Computed values

compound & case & functional & remark & +2/+1 trap level above the GaN valence band edge [eV] \\
\hline
V_N near the Si3N4/GaN interface on the polar faces of GaN & 5.1 Å into the amorphous Si3N4 from interface 1, the Ga face, (0001), of GaN against Si3N4 & HISS & one site in one model; a metastable level in HSE06; includes a wider rearrangement of the stack; the carrier is trapped on other atoms nearby; the same calculation in HSE06 missed its lab check & 1.01 \\